DFT results

Sc3PdAl3Si2 in P-62m, (10-10) surface, 22.8 Å film by HSE06 (remark: doubtful: it includes the strain energy of another functional's geometry) => surface energy per unit area 1.39 J/m2
Sc3NiZn2 intermetallic in #123, (101) facet, 12.3 Å slab by HSE06 (remark: doubtful: it includes the strain energy of another functional's geometry) => surface energy per unit area 1.50 J/m2
Co3Ni intermetallic in #166, (11-20) facet, 4.9 Å slab by SevenNet-l3i5 (machine-learned potential) => surface energy per unit area 2.66 J/m2
(110) pyrite-type PbO2 surface, 5.7 Å slab by r2SCAN => surface energy per unit area 1.14 J/m2
strontium copper manganese telluride SrCuMnTe3 in #11, (010) facet, 8.3 Å slab by HSE06 (remark: doubtful: it includes the strain energy of another functional's geometry) => surface energy per unit area 0.33 J/m2
ZrTa2Nb3 in P4/mmm, (110) surface, 7.0 Å film by HSE06 (remark: doubtful: it includes the strain energy of another functional's geometry) => surface energy per unit area 2.15 J/m2
(100) alpha-YSF surface, 3.7 Å slab by r2SCAN+D3(BJ)+SOC (remark: doubtful: it includes the strain energy of another functional's geometry) => surface energy per unit area 0.68 J/m2
MnFe3Ni2 intermetallic in #12, (001) facet, 5.2 Å slab by BLYP+SOC (remark: doubtful: it includes the strain energy of another functional's geometry) => surface energy per unit area 1.70 J/m2